Calculated properties

crystal & symmetry & method & energy of formation [eV per atom] \\
\hline
hexagonal CsLi3Pt6 & P-62m & PBE & -0.49 \\
Ba2PdAg & P21/m & r2SCAN & -0.42 \\
tetragonal Sc2Cu2In & P4/mbm & r2SCAN & -0.42 \\
cubic YPd3S4 & Pm-3n & r2SCAN+rVV10 & -1.05 \\
rhombohedral TiNb2Ru5Ge2 & R-3m & r2SCAN & -0.48 \\
cubic BaCaPt & F-43m & PBE & -0.61 \\
tetragonal LaRhSi & P4/nmm & r2SCAN & -1.00 \\
BaIr2Sn2 & P4/nmm & PBE & -0.41 \\
trigonal TlHfTeSe & P3m1 & r2SCAN & -0.89 \\
SrMnO3 & Pm-3m & r2SCAN & -2.59 \\
double perovskite lead scandium antimonate & - & r2SCAN+rVV10 & -2.11 \\
hexagonal LaNi4B & P6/mmm & r2SCAN & -0.38 \\